- NEtMe2 adsorbed on α-cristobalite SiO2(101) with 4.9 single silanols per nm², molecularly adsorbed at 0.61 per nm²: HSE06-D3//r2SCAN+rVV10 (remark: the same calculation in r2SCAN+rVV10 missed its lab check) adsorption energy (negative if bound) -0.96 eV
- amorphous Al2O3 bearing 7.2 OH per nm², with adsorbed GaCl3, molecularly adsorbed at 0.90 per nm²: HSE06-D3//r2SCAN+rVV10 (remark: not checked against measurements; one small patch, and a learned potential made the glass; counts from the monomer, though the vapour can be largely dimers; the surface is metastable, as it has a lower form; a bond of the surface opens) adsorption energy (negative if bound) -2.32 eV
- SiH3(NMe2) adsorbed on a free monolayer of MoS2, molecularly adsorbed at 0.72 per nm²: ωB97M-V//r2SCAN+rVV10 (remark: not checked against measurements) adsorption energy (negative if bound) -0.55 eV
- NMe3 adsorbed on bare Si(100), with buckled dimers (p(2×2)), molecularly adsorbed at 0.85 per nm²: HSE06-D3//r2SCAN+rVV10 (remark: the same calculation in r2SCAN+rVV10 missed its lab check) adsorption energy (negative if bound) -1.95 eV
- SiO adsorbate on Rh(211): r2SCAN+rVV10//rev-vdW-DF2 (remark: the same calculation in rev-vdW-DF2 missed its lab check; the slab's lower magnetic state isn't used) adsorption energy (negative if bound) -4.61 eV, formation energy (against H2O(g), SiH4(g) and H2(g)) -2.86 eV
- MeOH adsorbed on bare cubic TaN(100), distorted, coverage 0.65 per nm², intact: RPBE (remark: the same calculation in r2SCAN+rVV10 missed its lab check; the thin slab distorts; the surface is metastable, as it has a lower form) adsorption energy (negative if bound) -0.46 eV
- RuCp2 adsorbed on hydroxylated monoclinic HfO2(-111), with 2.3 terminal OH and 2.3 bridging OH per nm², coverage 0.76 per nm², intact: rev-vdW-DF2//r2SCAN+rVV10 (remark: not checked against measurements) adsorption energy (negative if bound) -0.60 eV
- SiI2 adsorbed on Ni/Si-terminated NiSi(111): optB88-vdW//rev-vdW-DF2 (remark: the same calculation in rev-vdW-DF2 missed its lab check; the surface itself rearranges; a bond is so stretched that an adsorbate may be little more than its pieces; some starts fell apart, so it may be short-lived) adsorption energy (negative if bound) -2.66 eV, formation energy (against HI(g), SiH4(g) and H2(g)) -2.78 eV
- SiHCl3 adsorbed on bare TiN(100), coverage 0.86 per nm², intact: vdW-DF2 (remark: the same calculation in r2SCAN+rVV10 missed its lab check; at best metastable, as a reacted form is lower in r2SCAN+rVV10) adsorption energy (negative if bound) -1.33 eV
- HF* on tetragonal MoSi2(110) (Mo/Si termination): r2SCAN+rVV10//rev-vdW-DF2 (remark: the same calculation in rev-vdW-DF2 missed its lab check) adsorption energy (negative if bound) -0.46 eV
- TaCl5 adsorbed on bare monoclinic ZrO2(-111), coverage 0.75 per nm², intact: ωB97M-V//r2SCAN+rVV10 (remark: not checked against measurements) adsorption energy (negative if bound) -3.69 eV
- SiH4 on the clean rutile TiO2(110) surface, molecularly adsorbed at 0.87 per nm²: rev-vdW-DF2//r2SCAN+rVV10 (remark: not checked against measurements; depends on the slab's thickness; at best metastable, as a reacted form is lower in r2SCAN+rVV10) adsorption energy (negative if bound) -0.40 eV